Er substituting for Ta (ErTa) in orthorhombic tantalum(V) nitride (at the 4c position, 6 × N at ⟨d⟩ = 2.08 Å) was studied in r2SCAN with HSE06 band edges (remark: a lower state may be missing; a charge may not be stable; a further charge may be stable), where its lowest stable charge equals -2 e.